Q: What does DFT-PBEsol give for the (111) surface plane of Rh3Pu (space group Pm-3m) (film 9.1 angstroms in thickness)?
A: The vacuum work function is 4.1 eV.